Simulation summary

compound & symmetry & case & method & shortest distance between the two Li atoms [Å] \\
\hline
monoclinic Li$_2$Ni$_{13}$Au$_5$ intermetallic & C2/m & pair arrangement: intermediate & GGA-PBEsol & 3.650 \\